First-principles data

Ba3Dy2O5Cl2 (I4/mmm) by r²SCAN shifted to the HSE06 gap => no(589 nm) 1.90, index of refraction along c at a wavelength of 589 nm 1.91
NH4Y(SO4)2·H2O (P21/c) by r²SCAN shifted to the HSE06 gap => index of refraction for b-polarized light (589 nm) 1.60, refractive index for 589 nm light polarised at an angle of 53° to the a-axis 1.62, principal index of refraction at λ = 589 nm with vibration direction 23° from c 1.62
ordered TlIn0.5Ga0.5Br2 (P2/m) by r²SCAN+rVV10 shifted to the HSE06 gap => refractive index for 589 nm light polarised at an angle of 12° to the a-axis 2.57, principal index of refraction at λ = 589 nm with vibration direction 31° from c 2.58, index of refraction for b-polarized light (589 nm) 2.58
LiYOTe (P4/nmm) by r²SCAN shifted to the HSE06 gap => no(589 nm) 2.60, index of refraction along c at a wavelength of 589 nm 2.48
Rb2Tl2Se2S (C2/m) by r²SCAN+rVV10 shifted to the HSE06 gap => refractive index for 589 nm light polarised at an angle of 53° to the a-axis 0.02, principal index of refraction at λ = 589 nm with vibration direction 22° from c 2.52, index of refraction for b-polarized light (589 nm) 3.38
K4TiO4 (P-1) by r²SCAN shifted to the HSE06 gap => principal index of refraction at λ = 589 nm with vibration direction 32° from c 1.69, refractive index at 589 nm in a direction 7° from the b axis 1.70, refractive index for 589 nm light polarised at an angle of 27° to the a-axis 1.71
TaO(PO4) (tantalum oxyphosphate) (Cc) by r²SCAN shifted to the HSE06 gap => refractive index for 589 nm light polarised at an angle of 29° to the a-axis 1.83, index of refraction for b-polarized light (589 nm) 1.84, principal index of refraction at λ = 589 nm with vibration direction 59° from c 2.04
La3CuGeS7 (P6_3) by r²SCAN shifted to the HSE06 gap => no(589 nm) 2.71, index of refraction along c at a wavelength of 589 nm 2.62
RbScSiO4 (P2_1/m) by r²SCAN shifted to the HSE06 gap => index of refraction for b-polarized light (589 nm) 1.69, principal index of refraction at λ = 589 nm with vibration direction 31° from c 1.69, refractive index for 589 nm light polarised at an angle of 12° to the a-axis 1.75
Na3Pm2(BO3)3 (Amm2) by r²SCAN shifted to the HSE06 gap => refractive index at 589 nm for light polarized along a 1.73, index of refraction for b-polarized light (589 nm) 1.74, index of refraction along c at a wavelength of 589 nm 1.72
Ba2SiP2 (P2_1/c) by r²SCAN+rVV10 shifted to the HSE06 gap => index of refraction at 589 nm approximately perpendicular to the bc-plane 2.38, index of refraction for b-polarized light (589 nm) 3.47, principal index of refraction at λ = 589 nm with vibration direction 4° from c 3.87
Cs3NbPoS3 (R3m) by r²SCAN shifted to the HSE06 gap + spin-orbit coupling => no(589 nm) 2.27, index of refraction along c at a wavelength of 589 nm 2.50
CrTh3N6 (Cmc21) by r²SCAN shifted to the HSE06 gap => refractive index at 589 nm for light polarized along a 2.94, index of refraction for b-polarized light (589 nm) 2.96, index of refraction along c at a wavelength of 589 nm 3.11
CePdF6 (P-31c) by r²SCAN shifted to the HSE06 gap => no(589 nm) 1.81, index of refraction along c at a wavelength of 589 nm 1.93
BiSe2 (bismuth diselenide) (P1) by r²SCAN+rVV10 shifted to the HSE06 gap => principal index of refraction at λ = 589 nm with vibration direction 14° from c 4.60, refractive index at 589 nm in a direction 43° from the b axis 5.18, refractive index for 589 nm light polarised at an angle of 31° to the a-axis 5.25
C10H12Nd2O14 (P-1) by r²SCAN+rVV10 shifted to the HSE06 gap => refractive index for 589 nm light polarised at an angle of 25° to the a-axis 1.62, refractive index at 589 nm in a direction 19° from the b axis 1.65, principal index of refraction at λ = 589 nm with vibration direction 28° from c 1.73